Simulation summary

r²SCAN run on amorphous phase of InGaZnO4 (3 K/ps quench), 12 O atoms (those within 4 Å of the defect) at an O vacancy (charge +2; the missing O was bonded to 1 Ga and 2 Zn; nearest metals Ga at 2.0 Å, Zn at 2.1 Å, Zn at 2.7 Å, Ga at 3.1 Å and Ga at 3.1 Å) (remark: not checked against measurements; a learned potential made the glass; the structure isn't a minimum in HSE06; includes a lasting rearrangement of the glass; without the cell's charged background, about 0.2 eV higher per unit of positive charge) finished: initial-state contribution to the mean oxygen 1s binding-energy shift from the same atoms in the absence of the defect = -0.21 eV